First-principles data

1. WAl6 (Cmcm): r2SCAN W 5d partial density of states at the Fermi level per eV per W atom 0.88, Al 3p partial density of states at the Fermi level per eV per Al atom 0.21